- Ca2LaNbO6 (space group C2/m): HSE atomic volume 14 Å³/atom
- Ni3CuY2Ge4 (space group P-4m2, no. 115), neutral V(Ge) defect (site 1 of 3), 30-atom cell, from the pure elements: r2SCAN+rVV10 formation energy 1.8 eV
- Ga2Al (space group P4/mmm): GAM electronic DOS in a window of about ±0.4 eV centered on the Fermi energy 0.376 states/eV per atom
- (110)-oriented VHf2C3 surface (space group I4/mmm, no. 139), 9.0 Å film: HSE electronic DOS in a window of about ±0.2 eV centered on the Fermi energy 0.217 states/eV per atom
- ordered Zn0.75Hg0.25S0.75Te0.25 (space group Amm2, no. 38): GGA-PBEsol (remark: doubtful: the gap is so narrow that the bands may be inverted) electron effective mass 0.08 m_e
- (100)-oriented CdCu2SiS4 surface (space group I-42m, no. 121), 10.8 Å film: HSE γ_surf 0.8 J/m^2
- In2ZnMg6 (space group P-62m, no. 189): PET-OMat-S (machine-learned potential) heat of formation -0.1 eV/atom
- FeWO4Cl (space group P4/nmm): TASK (remark: not the ground state; doubtful) directionally averaged hole effective mass (harmonic mean) 3.686 m_e
- (100)-oriented Nb2Ti4CN5 surface (space group C2/m, no. 12), 9.1 Å film: GGA-PBEsol electronic DOS in a window of about ±0.2 eV centered on the Fermi energy 0.472 states/eV per atom
- Al5Nb3 (space group P4/mmm, no. 123), Pb(Al) defect (next to 6 Al and 6 Nb), 1 in 20: DFT-LDA electronic DOS in a window of about ±0.4 eV centered on the Fermi energy 0.493 states/eV per atom
- ZnBeS2 (space group Pmn21, no. 31): PET-MAD-S 1.6 (machine-learned potential) heat of formation -1.1 eV/atom
- (100)-oriented Pd2NpGe2 surface (space group I4/mmm, no. 139), 6.2 Å film: r²SCAN net magnetic moment μ 0.9 μB/atom
- Hf2Ta4C5 (space group C2/m): AM05 electronic DOS in a window of about ±0.4 eV centered on the Fermi energy 0.326 states/eV per atom
- In4AuRh5 (space group P4/mmm, no. 123), neutral V(Au) defect, 40-atom cell, from the pure elements: PET-OMAD-S (machine-learned potential) formation energy 1.5 eV
- CuCo4Ti (space group F-43m, no. 216), neutral Co(Ti) defect, 24-atom cell: r²SCAN (remark: doubtful) average outward relaxation of the first-neighbor shell around the defect -0.022 angstrom, maximum host-atom displacement 0.023 angstrom
- SnPdLu (space group P31m, no. 157), Sc(Lu) defect, 1 in 9: HSE substitution energy 0.2 eV
- Pd4Pt3CuFe (space group Fmm2, no. 42): r²SCAN theoretical VBM–CBM gap 0.0 eV
- (100)-oriented Cu3Ni surface (space group I4/mmm, no. 139), 7.1 Å film: WC (remark: doubtful) electronic DOS in a window of about ±0.2 eV centered on the Fermi energy 0.475 states/eV per atom
- WTa2B2 (space group P4/mbm, no. 127): r²SCAN heat of formation -0.7 eV/atom
- (100)-oriented MoTi4 surface (space group I4/m, no. 87), 7.2 Å film: r²SCAN average distance from each atom to its closest neighbor 2.638 angstrom, film thickness measured between the outermost atomic centers 6.033 angstrom, separation of the closest pair of atoms 2.564 angstrom
- BiZrSc (space group I4/mmm, no. 139): HSE electronic DOS in a window of about ±0.4 eV centered on the Fermi energy 0.760 states/eV per atom
- Ti4Nb3Pd (space group Pmmm), neutral Pd vacancy, 32-atom cell: r²SCAN average outward relaxation of the first-neighbor shell around the defect -0.104 angstrom, maximum host-atom displacement 0.126 angstrom
- WB2 (space group R-3m), (11-20) surface, 6.0 Å film: r2SCAN+SOC electronic DOS in a window of about ±0.2 eV centered on the Fermi energy 0.351 states/eV per atom
- (100)-oriented AlZn2Cu surface (space group I4/mmm, no. 139), 5.6 Å film: r²SCAN (remark: doubtful) electronic DOS in a window of about ±0.2 eV centered on the Fermi energy 0.337 states/eV per atom
- K2B2Se7 (space group P-1, no. 2), neutral V(B) defect, 44-atom cell: GGA-PBEsol net spin magnetic moment per cell 1 μ_B, largest local spin magnetic moment μ_spin 0.255 μ_B
- epsilon-InSe, Cd(In) defect (site 2 of 2), 1 in 16: r2SCAN+rVV10 (remark: doubtful: the moment doesn't fit the electron count, so bands are partly filled on this k-mesh) net spin magnetic moment per cell 0.556 μ_B, largest local spin magnetic moment μ_spin 0.038 μ_B
- LaPrMo4Si4C2 (space group I4/mmm): LAK electronic DOS in a window of about ±0.4 eV centered on the Fermi energy 0.438 states/eV per atom
- USb (space group Fm-3m, no. 225), neutral V(U) defect, 32-atom cell: optPBE-vdW (remark: doubtful) net spin magnetic moment per cell 38.38 μ_B
- ZrSiO4 (space group I41/amd), V substituting for Si, 1 in 8: r2SCAN+rVV10 net spin magnetic moment per cell 1 μ_B, largest local spin magnetic moment μ_spin 0.757 μ_B
- ordered Cd0.125Zn0.875S0.875Se0.125 (space group Pm, no. 6), neutral H(i) defect, 32-atom cell, from the pure elements: GGA-PBEsol formation energy 2.0 eV
- (110)-oriented PdPtMn2 surface (space group Pmmm, no. 47), 4.4 Å film: PBEsol+SOC (remark: not the ground state) electronic DOS in a window of about ±0.2 eV centered on the Fermi energy 0.455 states/eV per atom, largest local spin magnetic moment μ_spin 3.943 μ_B, magnitude of the largest atomic orbital magnetic moment 0.062 μ_B
- ThOHCl (space group R-3m, no. 166), neutral V(O) defect, 32-atom cell, from the pure elements: r2SCAN+D3(BJ) formation energy 6.5 eV